Simulation summary

- reaction Mo((CH3)3CN)2(N(CH3)2)2* → Mo((CH3)3CN)2(N(CH3)2)* + N(CH3)2* on Mo(110) precovered with 2.3 (CH3)3CN per nm², 1.75 nm² cell: rev-vdW-DF2 d(Mo–N) at the transition state for the bond being cleaved 2.50 Å, ν‡ (magnitude of the imaginary frequency, fixed slab) 187 cm⁻¹, net Bader charge of the adsorbate at the transition state -1.01 e, ΔZPE‡ (forward) -0.05 eV
- reaction Mo(N(CH3)2)4* + H* → Mo(N(CH3)2)3* + HN(CH3)2* on Mo/Si-terminated tetragonal MoSi2(110): rev-vdW-DF2 (remark: the saddle is only one stage's, and another may be higher; DFT didn't follow the whole path) d(Mo–N) at the transition state for the bond being cleaved 2.42 Å, N–H distance in the transition state, forming bond 1.39 Å, ν‡ (magnitude of the imaginary frequency, fixed slab) 1094 cm⁻¹, net Bader charge of the adsorbate at the transition state -0.41 e, ΔZPE‡ (forward) 0.01 eV